crystal & case & theory & result \\
\hline
pair of neutral Cd and Cs atoms in vacuum & unrestricted formalism, lowest electronic state obtained & scalar-relativistic r2SCAN & spin-squared expectation value ⟨S²⟩ at 3.75 Å 0.75 \\
pair of neutral Si and Se atoms in vacuum & unrestricted formalism, lowest electronic state obtained & scalar-relativistic r2SCAN & spin-squared expectation value ⟨S²⟩ at 0.5 Å 2.01; spin-squared expectation value ⟨S²⟩ at 0.6 Å 2.01; spin-squared expectation value ⟨S²⟩ at 0.7 Å 0.00; spin-squared expectation value ⟨S²⟩ at 0.8 Å 0.00; spin-squared expectation value ⟨S²⟩ at 0.9 Å 0.00; spin-squared expectation value ⟨S²⟩ at 1 Å 0.00 \\
pair of neutral Al and In atoms in vacuum & unrestricted formalism, lowest electronic state obtained & scalar-relativistic r2SCAN & spin-squared expectation value ⟨S²⟩ at 1.1 Å 2.01; spin-squared expectation value ⟨S²⟩ at 1.2 Å 2.01; spin-squared expectation value ⟨S²⟩ at 1.3 Å 2.02; spin-squared expectation value ⟨S²⟩ at 1.4 Å 2.02; spin-squared expectation value ⟨S²⟩ at 1.5 Å 2.02; spin-squared expectation value ⟨S²⟩ at 1.6 Å 2.03 \\
pair of neutral Li and Pb atoms in vacuum & unrestricted formalism, lowest electronic state obtained & scalar-relativistic r2SCAN & spin-squared expectation value ⟨S²⟩ at 1.5 Å 3.76; spin-squared expectation value ⟨S²⟩ at 1.6 Å 3.76; spin-squared expectation value ⟨S²⟩ at 1.8 Å 3.76; spin-squared expectation value ⟨S²⟩ at 2 Å 3.76; spin-squared expectation value ⟨S²⟩ at 2.2 Å 3.76 \\